DFT results

Within HSE06, the (0 1 0) monoclinic In2CdCu2Se5 surface in Cm (8.3 Å film) is found to have a computed direct gap E_g,dir of 1.423 eV.
Within HSE06, the (11-20) rhombohedral InSbO3 surface in R3m (11.9 Å film) (remark: doubtful: the cells may differ in a second way, such as a distortion that only some of them made, so their differences needn't come from the stated change) is found to have a computed direct gap E_g,dir of 4.185 eV.